Simulation summary

| formula | symmetry | system | method | remark | energy of formation [eV] |
|---|---|---|---|---|---|
| HfPt4Se10 | P-3m1 | neutral Se interstitial, 45-atom cell, from the pure elements | r²SCAN+D3(BJ)-ATM | - | 1.4 |
| La2OS2 | Ibam | neutral La interstitial, 30-atom cell, from the pure elements | SCAN+rVV10 | doubtful: it includes the strain energy of another functional's geometry | 2.7 |
| cubic LaCu7O12 | #204 | neutral lanthanum-on-copper antisite defect (LaCu) (4-fold site), pure-element reservoirs, 40-atom supercell | PET-OMat-S (machine-learned potential) | - | -5.5 |
| Pt2S3 | R-3m | neutral S vacancy (site 1 of 3), 30-atom cell, S-rich | r²SCAN+D3(BJ)+SOC | doubtful: it includes the strain energy of another functional's geometry | 2.4 |
| Mg2CdSn3O6 | Cm | neutral Mg vacancy (site 2 of 2), 48-atom cell, from the pure elements | rVV10 | - | 6.7 |
| trigonal MgCd2Se2Te | #156 | neutral tellurium self-interstitial (Te_i), pure-element reservoirs, 24-atom supercell | DFT-PBEsol | - | 1.9 |
| triclinic MgAu8Al2 | #2 | neutral gold vacancy defect (VAu) (13-fold site), pure-element reservoirs, 33-atom supercell | BEEF-vdW | doubtful: it includes the strain energy of another functional's geometry | 0.3 |
| monoclinic Mg3RhZn8 | #8 | neutral zinc vacancy defect (VZn) (site 3 of 4), pure-element reservoirs, 36-atom supercell | DFT-PBEsol | doubtful: a label or description may not fit the structure that was computed | 0.3 |
| In5Al3As8 | Pm | neutral Al vacancy (site 3 of 3), 32-atom cell, from the pure elements | DFT-PBEsol | - | 3.5 |
| orthorhombic Ga8P6AsSb | #38 | neutral phosphorus vacancy defect (VP) (site 3 of 3), pure-element reservoirs, 32-atom supercell | MS-B86bl | doubtful: it includes the strain energy of another functional's geometry | 3.4 |
| tetragonal HfRh2Ga | #123 | neutral hafnium-on-rhodium antisite defect (HfRh), pure-element reservoirs, 32-atom supercell | DFT-PBEsol | - | 2.0 |
| tetragonal In5NP4 | #82 | neutral nitrogen-on-phosphorus antisite defect (NP), pure-element reservoirs, 30-atom supercell | DFT-HSE06 | doubtful: it includes the strain energy of another functional's geometry | 1.7 |